DFT results

* C24H20I2N4O10 (space group P-1): r²SCAN+rVV10 calculated direct band gap with SOC 1.46 eV